{"formula": "isolated neutral K–Mn atom pair", "case": "lowest state found, E_int/Vnn, with Vnn the nuclear repulsion energy", "xc": "scalar-relativistic r²SCAN", "remark": "not checked against measurements", "screening function (0.2 Å apart)": 0.265, "screening function (0.25 Å apart)": 0.207, "screening function (0.3 Å apart)": 0.162, "screening function (0.35 Å apart)": 0.127, "screening function (0.4 Å apart)": 0.101, "screening function (0.45 Å apart)": 0.0820}
{"formula": "the gas-phase dissociation IrO2I⁻ → IrOI⁻ + O", "xc": "ωB97M-V//ωB97X-D3(BJ)", "remark": "not checked against measurements; unsure, as CCSD(T) disagrees; a ground state's spin is unsure", "dissociation energy at 0 K [eV]": 4.86}
{"formula": "gas-phase dissociation Si(iBu)F3⁻ → SiF3⁻ + iBu", "xc": "ωB97M-V//ωB97X-D3(BJ)", "remark": "not checked against measurements; the ion is at best metastable; a dipole-bound anion wouldn't show in this basis", "dissociation energy at 0 K [eV]": 0.89}
{"formula": "tetragonal molybdenum disilicide", "sg": "No. 139", "case": "vacancy-assisted ruthenium migration, Mo-site species + V_Mo pair, chemical-potential range cut off by elemental precipitation or spontaneous vacancies, stability against other compounds not imposed", "xc": "r2SCAN meta-GGA", "remark": "this method missed its lab check; may not be converged with the cell's size; an upper bound; diffusion in real samples may be far faster", "activation energy of diffusion with equilibrium vacancies (Mo-rich) [eV]": 10.09, "activation energy of diffusion with equilibrium vacancies (Si-rich) [eV]": 8.68}
{"formula": "zinc-blende aluminum arsenide", "sg": "No. 216", "case": "T = 300 K, BTE-RTA", "xc": "r²SCAN + Boltzmann transport (3- and 4-phonon and isotope scattering)", "phonon mean free path (below which 10% of the heat is carried) [nm]": 76, "phonon mean free path (below which 50% of the heat is carried) [nm]": 360, "phonon mean free path (below which 90% of the heat is carried) [nm]": 1700}
{"formula": "amorphous Al2O3 with 7.2 OH/nm²", "case": "MoOF4 adsorbed on a full inhibitor layer of aniline (bound by aniline + OH* → C6H6N* + H2O; 4.5 per nm²), A = 1.11 nm² per cell", "xc": "r²SCAN+rVV10", "remark": "not checked against measurements; one patch of a glass that a learned potential made; the slab has a lower form", "molecular adsorption energy (negative if bound) [eV]": -0.47}
{"formula": "hexagonal B1 Lu1 Ni4", "sg": "No. 191", "xc": "PBEsol + Boltzmann transport", "remark": "the same calculation in r2SCAN missed its lab check", "phonon-limited resistivity at 295 K (along a) [μΩ cm]": 26.3, "phonon-limited resistivity at 295 K (along c) [μΩ cm]": 9.80, "phonon-limited resistivity at 295 K (averaged over directions) [μΩ cm]": 16.8}
{"formula": "β-Si3N4(0001) with surface group densities of 6.0 nm⁻² (OH) and 6.0 nm⁻² (NH)", "case": "reaction N-H* + HfI4 → N-HfI3* + HI, surface cell area 1.50 nm², p = 10 Pa", "xc": "transition-state theory on ωB97M-V//r²SCAN+rVV10", "remark": "r2SCAN+rVV10 missed its lab check on sticking probabilities; includes a surface proton's move; other bonds change too; the saddle may be that of another motion; the slab has a lower form; with estimated vibrations", "log10 of the net rate per site in s⁻¹, ignoring competing reactions (150 °C)": -16.0, "log10 of the net rate per site in s⁻¹, ignoring competing reactions (250 °C)": -10.4, "log10 of the net rate per site in s⁻¹, ignoring competing reactions (350 °C)": -7.0, "log10 of the net rate per site in s⁻¹, ignoring competing reactions (450 °C)": -6.0}
{"formula": "germanium (100)-(2×1) surface, dimer dangling bonds each saturated by one H", "case": "reaction Ge-H* + SiH3(NiPr2) → Ge-SiH3* + HNiPr2 (ligand exchange on a hydrogen-ended surface), A = 1.28 nm² per surface cell", "xc": "r²SCAN+rVV10", "remark": "not checked against measurements", "activation barrier (from the adsorbed state) [eV]": 0.56, "transition-state energy (relative to the separated reactants) [eV]": 0.10, "reverse barrier (from the adsorbed products) [eV]": 0.51, "overall barrier (largest rise from any state to a later one, desorption included) [eV]": 0.56}
{"formula": "F⁻ + CClBr2⁺ ion-pair channel of gas-phase CFClBr2 under electron impact", "xc": "B2GP-PLYP-D3(BJ)//ωB97X-D3(BJ)", "remark": "not checked against measurements", "thermochemical threshold energy at 0 K [eV]": 8.81}
{"formula": "Cu (111), bare", "case": "reaction Ru(EtCp)2 → C14H17Ru* + H* (by C-H scission; Ru(EtCp)2 = bis(ethylcyclopentadienyl)ruthenium) at a full inhibitor layer of HCOOH (bound by HCOOH → CHO2* + ½ H2; 6.7 per nm²), less one molecule per cell,, surface cell area 1.48 nm², p = 10 Pa", "xc": "transition-state theory on optB88-vdW//r²SCAN+rVV10", "remark": "not checked against measurements; an unconfirmed saddle; assumes that the H is carried off; with estimated vibrations", "log10 of the net rate per site in s⁻¹, ignoring competing reactions (150 °C)": -9.2, "log10 of the net rate per site in s⁻¹, ignoring competing reactions (250 °C)": -7.6, "log10 of the net rate per site in s⁻¹, ignoring competing reactions (350 °C)": -6.4}
{"formula": "gas-phase reaction [ScPh3]2 → 2 ScPh3", "xc": "a collision-limit estimate on PBE0-D3(BJ)", "remark": "not checked against measurements", "log10 of an upper bound on the high-pressure rate constant in s⁻¹ (200 °C)": -9.1, "log10 of an upper bound on the high-pressure rate constant in s⁻¹ (300 °C)": -3.9, "log10 of an upper bound on the high-pressure rate constant in s⁻¹ (400 °C)": -0.2}
{"formula": "amorphous SiO2 with 4.1 OH/nm²", "case": "band of the O-H stretch of weakly hydrogen-bonded OH bonded to Si (one mode per cell) at the reacting site before the step O-H* + O-Hf(NEtMe)3* → (O)2Hf(NEtMe)2* + HNEtMe (earlier: Hf(NEtMe)4 binds at O-H and loses NEtMe as HNEtMe), in-plane cell area of 1.5 nm²", "xc": "DFT (PBEsol)", "remark": "not checked against measurements; one small patch, and a learned potential made the glass", "infrared intensity (per cell, field normal to the surface) [km/mol]": 4.0}
{"formula": "pristine amorphous HfO2 surface", "case": "etch step *OH + *OH → *O + H2O(g) (H2O forming from OH and a neighbouring OH; once the site has reacted with 2 HCl), surface area of 1.19 nm² per cell", "xc": "r²SCAN+rVV10", "remark": "not checked against measurements; a better way to the gas may need less; one patch of a glass that a learned potential made", "desorption energy of the gaseous product [eV]": 1.32}
{"formula": "Mg single atom on defective free-standing 1H-WSe2 monolayer with a seven-atom vacancy (1 W + its 6 Se neighbours)", "xc": "rev-vdW-DF2 on r²SCAN+rVV10 geometries", "remark": "the same calculation in r2SCAN+rVV10 missed its lab check; the empty opening is metastable", "binding energy (at its deepest site, against the free atom, positive if bound) [eV]": 3.66, "energy relative to an adatom on the pristine sheet (at its deepest site) [eV]": -3.41}
{"formula": "amorphous phase of In-Ga-Zn-O with 1:3:2 cation stoichiometry", "case": "Ga atom (with a share of the trapped electrons; neighbours O at 1.80, 1.86 and 1.96 Å; nearest metal Ga at 2.47 Å; 1.45 Å from the defect) at an O vacancy (charge 0; the missing O was bonded to 3 Ga; nearest metals Ga at 1.4 Å, Ga at 1.7 Å, Ga at 2.1 Å, Ga at 3.5 Å and Ga at 3.5 Å)", "xc": "r2SCAN meta-GGA", "remark": "not checked against measurements; a learned potential made the glass; with the core hole its sign may differ", "initial-state Ga 1s binding-energy shift (relative to its element's mean in the defect-free film) [eV]": -0.13, "initial-state Ga 1s binding-energy shift (relative to the same atom without the defect) [eV]": 0.26}